Computed values

Within LAK on r2SCAN geometries, a Ga atom (bonded to 4 O; 3.68 Å from the defect) at interstitial H (charge -1; as H on metal; nearest metals Ga at 1.6 Å, Ga at 2.9 Å, In at 3.4 Å, In at 3.4 Å and Ga at 3.5 Å) in amorphous In-Ga oxide (In:Ga = 1:5) (remark: such values missed their lab check; a learned potential made the glass; usually not the lowest form at this charge) is found to have a nuclear quadrupole coupling constant C_Q of ⁷¹Ga of 12.5 MHz. SiI3N(CH3)2* on Si/Ti-terminated Ti5Si3(0001) was studied in rev-vdW-DF2 (remark: this method missed its lab check on binding energies; the program warned about an electronic state), where its Gibbs free energy change on adsorption (harmonic) at 200 °C and 10 Pa equals -0.44 eV, its Gibbs free energy change on adsorption (harmonic) at 300 °C and 10 Pa equals -0.13 eV and its Gibbs free energy change on adsorption (harmonic) at 400 °C and 10 Pa equals 0.18 eV. thermal ALD of MoSi2 on Si-terminated hexagonal MoSi2(10-11) from MoI4, then Si3H8 (doses: 10 Pa for 2 s then 100 Pa for 10 s, with 5 s purges) was studied in a mean-field microkinetic model on r2SCAN+rVV10//rev-vdW-DF2 (worse than guessing on published processes) (remark: this model missed its lab check; growth from the precursor alone may be false; saturation is unsure, as dense layers rebuild the surface; no growth of MoSi2; that may be false, as this functional puts deposition too far uphill), where its net number of Mo atoms deposited per unit area per cycle at 100 °C equals 0.00 atoms/nm² and its net number of Si atoms deposited per unit area per cycle at 100 °C equals 0.00 atoms/nm². Within rev-vdW-DF2, the band of the symmetric C-H stretch of CH3 bonded to Si (one mode per cell) at the reacting site before the step SiH2CH3* → SiH* + CH4(g) (at two bonded surface atoms (Si-SiH2CH3 and Si-H)) on otherwise H-passivated (110) surface of Si (1.3 nm² cell) (remark: not checked against measurements) is found to have a per-cell infrared absorption intensity for light polarized normal to the surface of 2.6 km/mol. Os2Al3 (I4/mmm) was studied in r2SCAN (remark: not checked against measurements), where its bulk ballistic conductance per unit area along [1-1-1] at 300 K equals 0.300 ×10¹⁵ S/m². Within r2SCAN+rVV10, ZB Al0.67Sc0.33N containing 8.33% zinc and 8.33% hafnium (cation basis) (stress-free, one quasi-random Al24Sc16Hf4Zn4N48 cell) (remark: not checked against measurements) is found to have a unit-cell dimension a of 4.596 Å. interstitial N at the coincidence interface of Si-terminated CoSi2(111) with N-terminated wurtzite AlN(000-1) (most stable interstitial site, one solute atom per 1.10 nm², matched at 9:13 surface cells, rotated by 13.9°, AlN strained by 0.7% and 0.7%) was studied in r2SCAN (remark: not checked against measurements; an idealized interface, with no sites tried inside the AlN), where its segregation energy from its most stable form, which pushes one Co off its site into an interstice, in bulk CoSi2 (negative if bound) equals -2.47 eV. Co(TMEDA)Cl2* + Al* → Co(TMEDA)Cl* + AlCl* on Co(0001) (tmeda: tetramethylethylenediamine) was studied in r2SCAN+rVV10//rev-vdW-DF2 (remark: the same calculation in rev-vdW-DF2 missed its lab check; a bond is so stretched that an adsorbate may be little more than its pieces; only an estimate, as no saddle converged), where its barrier height from the separately adsorbed reactants equals 0.21 eV. Within PBEsol ΔSCF on r2SCAN+rVV10 geometries, a surface Si atom (bonded to O and 2 C, and to O of the adsorbate; 1.3 Å below the adsorbate-free surface's top heavy atom) beside reacted tBuCOOH (turned into C6H13O2 (with CH3 from the slab, on Si)) on a-SiO2 terminated by OSi(CH3)3 (2.1 nm⁻²) and OH (2.1 nm⁻²) (coverage 0.69 per nm²) (remark: its lab check passed, but had no case like this; one small patch, and a learned potential made the glass; the surface is metastable, as it has a lower form; other products may be lower) is found to have a Si 2p3/2 core ionization energy (relative to the vacuum level of the surface with no adsorbate, calibrated using one experimental peak) of 106.00 eV and a Si 2p3/2 CLS relative to the substrate component of -2.13 eV. Within ωB97M(2) with measured sublimation enthalpies, the reaction Ru(C2H5)Cp(CO)2(g) + 71/8 O2(g) → Ru(s) + 9 CO2(g) + 13/4 H2(g) + 7/4 H2O(g) (remark: the same calculation in ωB97M-V missed its lab check) is found to have a ΔH_298K for the reaction of -37.79 eV. the fourth intermediate in the aqueous cleavage of the Ge-O bond of Ge(OH)F2-OSiH3 (a cluster model of SiGe's oxide) by F⁻ (3 further explicit waters, etchant at 1 mol/L, associative path; at this point: adduct) was studied in B3LYP-D4/C-PCM, where its interatomic distance r(Ge-O) for the bond to the departing group equals 2.083 Å. Within ωB97X-D3(BJ), the transition state of the gas-phase protolysis B(CH3)2(OH) + H2O → B(CH3)(OH)2 + CH4 (singlet path) is found to have a B-C distance (breaking bond) of 1.83 Å, a B–C Mayer BO (bond being broken) of 0.71, a H-O distance (breaking bond) of 1.22 Å, a H–O Mayer BO (bond being broken) of 0.47, a forming B–O bond length of 1.61 Å and a BO_Mayer(B–O) of the forming bond of 0.75. Within transition-state theory with Eckart tunneling on PBE0-D3(BJ)//ωB97X-D3(BJ), the protonolysis reaction PtF6(g) + H2O2(g) → Pt(OOH)F5(g) + HF(g) (remark: the same calculation in ωB97M-V missed its lab check on rates; in ωB97M-V at 300 °C it's limited by collisions, so only an upper bound; overstated, as the saddle lies below the reactants; strong spin-orbit coupling is left out) is found to have a decadic logarithm of the reaction rate constant in cm³ per molecule per second at 100 °C in the high-pressure limit of -9.4, a decadic logarithm of the reaction rate constant in cm³ per molecule per second at 200 °C in the high-pressure limit of -9.3, a decadic logarithm of the reaction rate constant in cm³ per molecule per second at 300 °C in the high-pressure limit of -9.3 and a decadic logarithm of the reaction rate constant in cm³ per molecule per second at 400 °C in the high-pressure limit of -9.3. the vapor-phase conversion of CoCl2 and Zn(C2H5)2 into Co(C2H5)Cl and Zn(C2H5)Cl by exchange of ligands was studied in r2SCAN-D4//ωB97X-D3(BJ) (remark: not checked against measurements), where its ΔH of reaction at 298 K equals 1.5 kJ/mol. Within harmonic transition-state theory on RPBE//rev-vdW-DF2, bond cleavage in CH3CH2I* to yield CH2CH2I* and H* on Rh(111) with an acetylacetonate adlayer of 1.9 ligands nm⁻² (1.57 nm² cell, acac: acetylacetonate) (remark: an adsorbed state may be short-lived) is found to have a log10 of the reverse rate constant in s⁻¹ at 300 °C, per site at unit coverages of 7.3. the gas-phase dissociative ionization e⁻ + SeMe(tBu) → SeMe + tBu⁺ + 2 e⁻ was studied in r2SCAN-D4//ωB97X-D3(BJ) (remark: not checked against measurements), where its thermochemical threshold at 0 K equals 8.99 eV. monolayer PtS2 on a polar monolayer of α-In2Se3 (2×2 on √3×√3 cells, rotated by 30°, the polar layer strained to fit, as the polar layer's dipole switches from away from PtS2 to toward it) was studied in rev-vdW-DF2 (remark: not checked against measurements; sensitive to the choice of valence shells), where its ΔE equals 0.91 meV Å⁻². Within r2SCAN ΔSCF on r2SCAN+rVV10 geometries, a Si atom (in Cl2HSi; bonded to H and 2 Cl, and to O of the surface) of reacted SiHCl3 (split into Cl2HSi (on O) and Cl (on La)) on hydroxylated (0001) surface of hexagonal La2O3 with 10.0 OH groups per nm² (coverage 0.83 per nm²) (remark: its lab check passed, but had no case like this; one of several forms of this termination; the surface is metastable, as it has a lower form; other products may be lower; a little less sure, as it converged slowly) is found to have a Si 2p3/2 core ionization energy (relative to the vacuum level of the surface with no adsorbate, calibrated using one experimental peak) of 106.40 eV. CH3CHCH2 adsorbed on Si-terminated PtSi(011) (b < a < c) precovered with 15.8 Si nm⁻² (1.58 nm² cell) was studied in rev-vdW-DF2 (remark: the surface itself rearranges; the search may have missed a lower arrangement of the layer), where its minimum adsorbate–surface C–Si distance equals 1.91 Å, its longest C–H bond in the adsorbed species equals 1.11 Å and its longest carbon-carbon bond length in the adsorbate equals 1.54 Å. Within ωB97X-D3(BJ), the transition state of the gas-phase abstraction Ta(CH3)3Cl2 + GeH3 → Ta(CH3)3Cl + GeH3Cl (doublet path) (remark: a structure keeps a stray imaginary mode) is found to have an imaginary frequency ν‡ (absolute value) of 92 cm^-1, a length of the additional Ta-Ge bond between the two reactants of 3.16 Å, a Mayer bond order (MBO) of the additional Ta–Ge bond linking the reactants of 0.22, a Hirshfeld fragment charge (first reactant) of -0.25 e and a sum of atomic spin populations over the first reactant of 0.92. an In monomer on Au(111) was studied in r2SCAN+rVV10 (remark: this method missed its lab check on barriers), where its lowest hopping diffusion barrier equals 0.061 eV and its adatom–substrate atom exchange barrier equals 0.682 eV. Within r2SCAN+rVV10, the band of the S-H stretch of hydrogen-bonded SH2 bonded to Zn (the lower in wavenumber of 2 such; one mode per cell) on ZB ZnS(110) at a coverage of 1 H2S per top-layer Zn (2/3 as H2S*, 1/3 as SH* + H*) (1.2 nm² cell) is found to have a vibrational frequency in the harmonic approximation of 2093 cm^-1 and a harmonic frequency ω of the deuterated analog (D for H) of 1506 cm^-1. Within PBEsol ΔSCF on r2SCAN+rVV10 geometries, a surface Cu atom (bonded to 8 Cu, and to O of the adsorbate; 0.1 Å above the adsorbate-free surface's top heavy atom; one of 4 alike) beside intact adsorbed O3 on bare (100)-oriented copper surface (coverage 0.99 per nm²) (remark: at best metastable, as a reacted form is lower) is found to have a Cu 2p3/2 binding energy (referenced to the Fermi level, calibrated to one measured line) of 932.33 eV and a Cu 2p3/2 CLS relative to the substrate component of -0.48 eV. Within r2SCAN, SiC (F-43m) (in tension along [221], other stresses relaxed) is found to have a transverse strain along [1-10] at 15% tensile strain of 0.4 %, a transverse strain along [1-10] at 17.5% tensile strain of 0.5 %, a transverse strain along [1-10] at 18.1% tensile strain of 0.5 %, a transverse strain along [1-10] at 18.8% tensile strain of 0.5 % and a transverse strain along [1-10] at 20% tensile strain of 0.5 %. Within HSE06, As_i in α-quartz GeO2 (remark: a lower state may be missing; the host's gap may be too narrow; this method missed its lab check) is found to have a (1+/1-) defect level below the bottom of the conduction band of 1.33 eV. fluorinated rutile TiO2(110), with 5.2 terminal F and 5.2 bridging F per nm² was studied in HSE06//r2SCAN+rVV10 (remark: this level lies at the slab's back; the surface is metastable, as it has a lower form; a thin slab's edges, which may be those of its other face), where its valence band maximum relative to vacuum equals -9.91 eV. The etch reaction GaF3(s) + 3 Hacnac(g) → Ga(acnac)3(g) + 3 HF(g) (acnac = 4-iminopent-2-en-2-olate) of GaF3(s) (R-3c) was studied in rev-vdW-DF2//r2SCAN+rVV10 (remark: only r2SCAN+rVV10 has a lab check's verdict), where its overall reaction energy per atom removed equals 1.70 eV. H adsorbed as a single atom on CoAl(110) with Al/Co termination and 5.5 AlCl units per nm² preadsorbed (0.91 nm² cell) was studied in rev-vdW-DF2, where its minimum adsorbate–surface H–Co distance equals 1.70 Å. Within HSE06 ΔSCF on r2SCAN geometries, the nearest metal to an H on metal at an O vacancy holding one H (charge -1; with two electrons trapped on metals) in In-Ga-O in the amorphous phase (In:Ga at. ratio 3:1) (remark: not checked against measurements; a learned potential made the glass; most sites may ionize in a larger cell; some sites aren't minima in HSE06; some sites include a lasting rearrangement of the glass; most sites are probably less stable than at charge +1) is found to have a Ga 2p binding energy shift scatter (1σ, 7 sites where the selected atom is Ga) of 0.14 eV. Within r2SCAN+rVV10, N-substituted m-phase Hf0.5Zr0.5O2 (P21/c) with an anion-site N fraction of 3.12% and a compensating O-vacancy fraction of 1.56% (clamped to the polar phase's (111) plane at 0% biaxial strain, in its own lowest orientation, one quasi-random Hf16Zr16O61N2 cell) (remark: not checked against measurements; the monoclinic phase is strongly distorted) is found to have a relative energy with respect to the ferroelectric Pca2_1 film of 40.0 meV per formula unit. Within HSE06, vanadium (V, which isn't a vacancy) on B's site in BN (F-43m) (remark: less sure for a partly filled d or f shell; a charge may not be stable; the host's gap may be too narrow; this method missed its lab check) is found to have a (2+/1+) defect level above the top of the valence band of 0.25 eV and a (2+/1+) defect level below the bottom of the conduction band of 5.54 eV. The band of the umbrella of CH3 bonded to N (4 modes per cell) at the reacting site after the step Hf(NEtMe)4 → Hf(NEtMe)3* + NEtMe* on clean Ge(100)-p(2×2) with buckled dimers (1.3 nm² cell) was studied in PBEsol (remark: another conformer than in r2SCAN+rVV10; the product may have lower forms), where its intensity-weighted average harmonic wavenumber equals 1359 cm^-1.